Computed values

When ordered CdS0.4Se0.4Te0.2 (I-4m2, No. 119) is calculated with PBEsol, the hole mass (harmonic mean over directions) is 0.166 m_e, the shear modulus (Hill average) is 15.68 GPa, the Young's modulus (Hill average) is 42.81 GPa, the elastic constant C11 is 80.70 GPa and the elastic constant C12 is 33.38 GPa.